## SnHfGe$_{2}$ [R3m]
GGA-PBE results
theoretical density: 6.226 g/cm³
mean nearest-neighbor separation: 2.670 Å
length of lattice vector a: 4.346 Å
lattice parameter c: 21.64 Å
⟨d⟩ from the Hf site to its 4 NNs: 2.661 Å

## Li$_{2}$CuBi [Fm-3m], pressurized to 4 GPa
r²SCAN+D3(BJ) results
average DOS within approximately ±0.2 eV of the Fermi level: 0.292 states/eV per atom
average Fermi velocity: 7.642 10⁵ m/s

## ZrTa2Nb3N6 [Cm], -0.75% uniaxial strain along [001]
GGA-PBEsol results
average DOS within approximately ±0.4 eV of the Fermi level: 0.273 states/eV per atom
E$_{strained}$ − E$_{unstrained}$: 0.938 meV per atom
σ (uniaxial, tension positive): -3.852 GPa

## Hf$_{3}$Si$_{3}$N$_{8}$ [R3]
r²SCAN results
remark: doubtful
E$_{form}$: -1.40 eV per atom

## GeSi2O6 [C222], +3.6% biaxial strain in the (100) plane
r²SCAN results
remark: doubtful
m$_{h}$* (harmonic average over directions): 2.626 m0

## CdGeN2 [R3m]
GGA-PBEsol results
average volume per atom: 13.5 Å^3/atom

## MnSbTe$_{3}$ [C2/m]
LDA results
calculated band gap: 0.00 eV

## AlB$_{3}$N$_{2}$As$_{2}$ [Pmm2]
rev-vdW-DF2 results
length of lattice vector a: 3.162 Å
b: 6.275 Å
lattice parameter c: 5.499 Å
theoretical density: 3.611 g/cm³
mean nearest-neighbor separation: 1.633 Å
minimum first-shell coordination distance d$_{min}$ of B: 1.384 Å

## ZrWO$_{4}$ [Pc]
GGA-PBE results
⟨d⟩ from the W site to its 7 NNs: 2.092 Å

## Mg$_{2}$Pd$_{3}$O$_{8}$ [P6$_{3}$mc], [1-100]–[0001] shear strain: +2.25%
r²SCAN+rVV10 results
remark: doubtful: the k-points may have missed a band edge, or a crossing of bands
CBM effective mass: 1.44 m0

## ordered In$_{0.4}$Al$_{0.6}$As [I-4m2], [100]–[001] shear strain: +0.75%
GGA-PBEsol results
E$_{strained}$ − E$_{unstrained}$: 0.190 meV per atom
σ$_{shear}$: 0.328 GPa

## Mg$_{4}$ZrN$_{4}$ [P-43m], +1.5% biaxial strain parallel to (001)
GW (G₀W₀@PBEsol) results
calculated band gap: 3.21 eV

## GeSiN$_{2}$O [Cc]
GGA-PBE results
remark: doubtful: it includes the strain energy of another functional's geometry
E$_{form}$: -1.00 eV per atom

## WTa2 [Fmmm]
GGA-PBEsol results
average DOS within approximately ±0.2 eV of the Fermi level: 0.922 states/eV per atom
average Fermi velocity: 5.619 10⁵ m/s

## ZnSiN$_{2}$ [P3m1]
GGA-PBEsol results
average volume per atom: 10.5 Å^3/atom

## Li$_{2}$TaNbO$_{6}$ [R-3]
AM05 results
calculated E$_{g}$ (direct): 2.895 eV